Compound	System	Method	Remark	Result
(011̄2) facet of InF₃	reaction In* + 3 F* + 3 SiI4(g) → In vacancy + InI3(g) + 3 SiFI3(g) at a top In atom (originally bonded to 6 F), 1.17 nm² surface cell	ωB97M-V//r²SCAN+rVV10	r2SCAN+rVV10 missed its lab check on which materials etch	net reaction energy per atom removed 0.24 eV
initially bare Si0.5Ge0.5(100), with buckled dimers (p(2×2)), after adsorbing 4.9 HCl per nm²	removal of one surface atom as SiCl4(g), 1.23 nm² surface cell	rev-vdW-DF2//r²SCAN+rVV10	not checked against measurements; a rebuilt layer, which a real surface needn't reach; an upper bound; one random arrangement of the alloy	lowest-energy removal cost among the sites examined, any ligands taken off the surface 2.62 eV
an isolated pair of neutral H and Ta atoms	lowest electronic state found, classical scattering by the repulsive part of the potential, by centre-of-mass energy	scalar-relativistic ωB97M-V	not checked against measurements	cross section for momentum transfer at an energy of 100 eV 1.18 Å²; cross section for momentum transfer at an energy of 300 eV 0.575 Å²; cross section for momentum transfer at an energy of 1000 eV 0.223 Å²; cross section for momentum transfer at an energy of 3000 eV 0.0827 Å²
an adlayer of Cp on Si-terminated C54-TiSi2(111)	1.82 nm² cell	rev-vdW-DF2	not checked against measurements; the surface itself rearranges; at best metastable in rev-vdW-DF2	mean reaction energy per adsorbate for forming the adlayer from CH₄(g) and H₂(g), at 5.5 nm⁻² 6.18 eV